Calculated properties

| Formula | Symmetry | Method | Color coordinate L* | a* (CIELAB colour) | CIELAB b* | Chroma C* |
|---|---|---|---|---|---|---|
| Zn2AgPd | No. 123 | r²SCAN | 92 | -3 | 29 | 29 |
| Al6IrSi2 | No. 189 | r²SCAN | 83 | -1 | -3 | 4 |
| Sc8PTe3S3 | No. 166 | r²SCAN | 68 | 3 | 9 | 10 |
| AlMnFe2 | No. 123 | r²SCAN | 81 | 1 | 4 | 4 |
| Al7Pd4Y3 | No. 12 | r²SCAN | 82 | 0.00 | 7 | 7 |
| CuIn4SnS8 | R3m | r²SCAN | 56 | 0.00 | -5 | 5 |
| RhRuLaP2 | No. 119 | r²SCAN | 73 | 3 | -1 | 4 |
| Nb2Pt9Zn | P4/mmm | r²SCAN | 82 | -2 | -2 | 3 |
| Sc3AlN | Pm-3m | r²SCAN | 77 | 0.00 | -4 | 4 |
| Rh6ZrGe4 | No. 187 | r²SCAN | 78 | -1 | 3 | 3 |
| WV | No. 11 | r²SCAN | 79 | 0.00 | 1 | 1 |
| RuHfP | No. 62 | r²SCAN | 77 | 3 | 2 | 4 |
| Ga2Pd5Sc | No. 139 | r²SCAN | 77 | 1 | -6 | 6 |
| Ga2Ag2Y | No. 129 | r²SCAN | 79 | 3 | 7 | 8 |
| Rh3S4 | Fd-3m | r²SCAN | 74 | -3 | 0.00 | 3 |
| SrCa3Pd8 | R3m | r²SCAN | 81 | 0.00 | 10 | 10 |
| ZnPt3Hf2 | No. 99 | r²SCAN | 72 | -3 | -1 | 3 |
| antiperovskite InCo3N | - | r²SCAN | 74 | 3 | 8 | 8 |
| one-dimensional long-period superstructure Cu3Pd | No. 123 | r²SCAN | 83 | 1 | 6 | 6 |
| SrCa3Si4 | Pmm2 | r²SCAN | 69 | -5 | -2 | 5 |
| Zn7Rb4As7 | No. 63 | r2SCAN+rVV10 | 61 | -1 | -5 | 5 |
| ZnPt3La2Ge4 | No. 115 | r²SCAN | 73 | -3 | -1 | 3 |
| In2CuPd8 | No. 12 | r²SCAN | 81 | 1 | 4 | 4 |
| Al6PtLa2Ge4 | No. 166 | r²SCAN | 74 | 5 | 2 | 5 |